DFT results

(101) surface of α-cristobalite SiO<sub>2</sub> with 4.9 Q³ silanols/nm², band of the O-H stretch of weakly hydrogen-bonded OH bonded to Si (the higher in wavenumber of 2 such; 2 modes per cell) at the reacting site before the step Zr-O-H* + HfCl4 → Zr-O-HfCl3* + HCl (earlier: ZrCl4 binds at O-H and loses Cl as HCl, then H2O replaces the grafted group's Cl with OH, releasing HCl (three times)), 1.6 nm² cell / rev-vdW-DF2 (remark: such values missed their lab check in r2SCAN+rVV10) / intensity-weighted centroid of the harmonic frequencies 3622 1/cm
F/Al(110) at a coverage of 4.4 atoms/nm², recoil ejection of AlF2 from the surface, kick along the outward normal to the group AlF2 as a whole, which has 2 Al-F bonds to the surface and whose Al lies 1.43 Å below the highest atom, 0.90 nm² cell at 0 K / PBEsol on r²SCAN geometries (remark: the same calculation in r2SCAN missed its lab check on differences between elements' cohesive energies) / unrelaxed binding energy of AlF<sub>2</sub> (cost of removal as a neutral unit, all atoms fixed) 4.21 eV